Simulation summary

crystal; system; method; remark; result
1L-MoS2 contacted by W(100); -; r²SCAN+rVV10; the sheet didn't stay whole; "unrelaxed work of separation 2.668 J/m²; spacing 1.964 Å; work function of the contact 4.202 eV; change of vacuum level on adding the sheet 0.645 eV"
Os(0001) on W2B(101) (CuAl2 structure); -; r²SCAN+rVV10; -; "work of separation 5.74 J/m²; work of adhesion (at most twice the metal's surface energy) 5.74 J/m²; contact angle 55 degrees; spacing 1.97 Å"
hexagonal Sc2O2S(0001) with a trigonal Ta2N(0001) overlayer; -; r²SCAN+rVV10; this method failed a lab check: work of separation; work of separation 2.03 J/m²
monoclinic HfTe3(001)/hexagonal InN(11-20) interface; -; r²SCAN+rVV10 with HSE06 band edges; this method failed a lab check: a barrier's change between two metals on one substrate; "electron barrier -0.43 eV; hole barrier 1.11 eV"
In0.1875Ga0.8125As0.6875Sb0.3125/AlAs1−xSbx (x = 0.3125) interface, pseudomorphic on AlAs0.6875Sb0.3125(001); -; HSE06 + SOC; -; "electron barrier from the first layer into the second 0.456 eV; hole barrier from the first layer into the second 0.491 eV; computed first layer's gap 0.651 eV; computed second layer's gap 1.599 eV"
P-3c1 Mg4Nb2O9(0001) on P4/nmm SnO(001); -; r²SCAN+rVV10 with HSE06 band edges; -; "valence offset (film less substrate) -2.68 eV; conduction offset (film less substrate) 2.33 eV"
amorphous La0.8Mg0.2O1.4 on Ga2AsSb; -; dielectric-dependent PBE0; "a learned potential made the glass; this method failed its lab check"; computed insulator gap 5.193 eV
Pd(111) on ZrO2(001) (tetragonal zirconia structure); -; r²SCAN+rVV10; -; spacing 1.94 Å
BaSnO3/KTaO3 on NdScO3(001); -; a dielectric-dependent hybrid + SOC; -; "hole barrier from the first layer into the second -0.368 eV; computed first layer's gap 3.632 eV; computed second layer's gap 3.717 eV"
rhombohedral Te4O9(0001) with a hexagonal MoS2(0001) overlayer; -; r²SCAN+rVV10; -; "work of separation 0.30 J/m²; shortest distance across 3.17 Å; interface dipole 0.07 eV"
tetragonal InGaSb2(100) [zincblende (110)]/tetragonal Si3Ge(112) [diamond structure (110)]; -; r²SCAN+rVV10 with HSE06 band edges; -; "valence offset (film less substrate) 0.15 eV; conduction offset (film less substrate) -0.56 eV"
cubic MgSe(100) with a monoclinic Ga2O3(100) overlayer; -; r²SCAN+rVV10; -; "work of separation 0.47 J/m²; shortest distance across 2.07 Å; interface dipole -0.03 eV"
tetragonal LaCuOS(101)/rhombohedral Al2O3(0001); -; r²SCAN+rVV10 with HSE06 band edges; -; "valence offset (film less substrate) 3.60 eV; conduction offset (film less substrate) -1.74 eV"
cubic Lu2O3(110) with a cubic Rh(110) overlayer; -; r²SCAN+rVV10; this method failed a lab check: work of separation; work of separation 2.23 J/m²
MgS1−xTex (x = 0.25)/HgxZn1−xSe (x = 0.25) interface, pseudomorphic on InP(001); -; HSE06 + SOC; -; "electron barrier from the first layer into the second -1.236 eV; hole barrier from the first layer into the second -0.482 eV; computed first layer's gap 3.087 eV; computed second layer's gap 1.369 eV"
crystalline Ru3Hf on an a-ZrO2 substrate; -; r²SCAN; a learned potential made the glass; "work function of the parted electrode 4.014 eV; unrelaxed work of separation 3.401 J/m²"
interfacial F interstitial, ScSi(010) on Si(001); 1.69·10¹⁴ at./cm²; r²SCAN; "the Fermi level reaches a band edge; an idealized interface; this method failed its lab check"; "electron barrier -0.03 eV; hole barrier 0.81 eV"
1L-phosphorene contacted by Ti(11-20); -; r²SCAN+rVV10; the sheet didn't stay whole; "unrelaxed work of separation 8.467 J/m²; spacing 1.326 Å; work function of the contact 3.252 eV; change of vacuum level on adding the sheet 1.849 eV"
amorphous Nb0.8Hf0.2O2.4 on 4H-SiC; -; r²SCAN with hybrid band edges; a learned potential made the glass; hole barrier 2.25 eV
TiFe/4H-SiC(000-1) Schottky contact; -; r²SCAN with HSE06 band edges; this method failed its lab check; "electron barrier 1.79 eV; hole barrier 1.35 eV"
R-3m SrZrN2(10-14) on Amm2 KNbO3(010); -; r²SCAN+rVV10; -; "work of separation 0.81 J/m²; shortest distance across 2.37 Å; interface dipole -1.32 eV"
Au(111) on Pt2Si(100) (ThH2 structure); -; r²SCAN+rVV10; -; "work of separation 2.37 J/m²; work of adhesion (at most twice the metal's surface energy) 2.37 J/m²; contact angle 20 degrees; spacing 2.28 Å"
Ni(111) on NaCl(001) (rock salt structure); -; r²SCAN+rVV10; this method failed a lab check: a work of adhesion's change between two substrates; "work of separation 0.47 J/m²; work of adhesion (at most twice the metal's surface energy) 0.47 J/m²; contact angle 144 degrees"
I4/m Nb5Se4(110) on P63/mmc AuSn(10-10); -; r²SCAN+rVV10; -; "work of separation 0.91 J/m²; shortest distance across 2.84 Å; contact potential -0.45 eV"